r2SCAN meta-GGA gives F_i in ZrC (space group Fm-3m, No. 225) (most stable site, F takes a site of C and pushes that atom out, F next to 6 Zr and 1 C, host C displaced off the lattice sites) a shortest F-Zr distance of 2.31 Å, a shortest F-C distance of 2.60 Å and a distance of F from the nearest ideal C site (a vacated one) of 0.33 Å.